Simulation summary

Compound, Symmetry, System, Functional, Ionization potential [eV]
GaTaO4, C2/m, "(100) surface, 18.0 Å film", HSE06, 5.62
orthorhombic potassium cyanide(001), #59, 15.8 Å film, PBEsol+D3(BJ), 6.35